(110)-oriented elpasolite K2NaCrF6 surface, film thickness 8.8 Å; r²SCAN; E_vac − E_VBM 5.39 eV